Computed values

crystal  symmetry  system  theory  remark  smallest-magnitude principal value of the ¹⁷⁷Hf hyperfine tensor [MHz]  ¹⁷⁷Hf A-tensor eigenvalue of intermediate magnitude [MHz]  ¹⁷⁷Hf A-tensor eigenvalue of largest magnitude [MHz]
monoclinic HfO2  P21/c  Al on Hf's site next to interstitial H, charge -1, spin 1/2, about C1 symmetry, nucleus: Hf with 7 O at 2.07 to 2.23 Å, 3.26 Å from the atom with the most spin  hybrid DFT (HSE06)  hardly checked against measurements for such a metal; this charge is never the stable one; the orbital term is left out, and may be large; the isotropic part lacks core polarization  -7.45  -21.8  -23.4